Calculated properties

Q: What does r2SCAN give for ScZn₅ (P6/mmm, no. 191)?
A: The reflectance (450 nm) is 50 %, the reflectance (550 nm) is 52 %, the reflectance (633 nm) is 51 % and the reflectance (650 nm) is 51 %.